borophosphosilicate glass (Si28B6P4O75, B:P:Si = 3:2:14), reaction P=O + NH3 → P(NH2)-OH of one molecule with one P=O bond, at one 1.45 Å bond picked for a low transition state, with the attacked P bonded to O at 1.45, O at 1.56, O at 1.57 and O at 1.58 Å, and the double bond's O to P at 1.45 Å, the 1st of 2 such, with the molecule beside it, before it reacts by r2SCAN+rVV10 (remark: the glass is a bond-switching model) → Bader atomic charge Q of the attacked phosphorus centre 3.77 e, double-bond O Bader charge -1.47 e, Bader charge of the molecule-derived N -1.19 e, AIM charge on the hydrogen atom being transferred 0.39 e
amorphous In-Ga-Zn-O (In:Ga:Zn = 1:1:2), Zn atom (bonded to 4 O; 1.75 Å from the defect) at an O vacancy (charge +2; the missing O was bonded to 1 In, 1 Ga and 2 Zn; nearest metals Zn at 1.7 Å, In at 2.3 Å, Ga at 2.5 Å, Zn at 3.1 Å and Zn at 3.3 Å) by r2SCAN meta-GGA (remark: such values missed their lab check; a learned potential made the glass; includes a lasting rearrangement of the glass; the sign means little, as η is near 1) → C_Q(⁶⁷Zn) -18.8 MHz, η_Q 0.98
an isolated pair of neutral Rh and Ag atoms, lowest electronic state found, classical scattering by the repulsive part of the potential, Ag striking Rh at rest, by laboratory energy by scalar-relativistic r2SCAN (remark: not checked against measurements) → nuclear contribution to the stopping cross section at 205 eV 508 eV Å², nuclear contribution to the stopping cross section at 614 eV 980 eV Å², nuclear contribution to the stopping cross section at 2048 eV 1880 eV Å², nuclear contribution to the stopping cross section at 6145 eV 3120 eV Å²
bare Cu(111), tricarbonyl(trimethylenemethane)ruthenium adsorbed on a full inhibitor layer of 1-octanethiol (bound by OctSH → C8H17S* + ½ H2; 6.1 per nm²), less one molecule per cell,, 1.48 nm² cell by r2SCAN+rVV10 → smallest separation between an O atom of the molecule and an H atom of an inhibitor 2.64 Å, vertical distance of the precursor's Ru above the undisturbed layer's highest heavy atom 1.7 Å, net charge of the adsorbed molecule by Bader charge analysis -0.01 e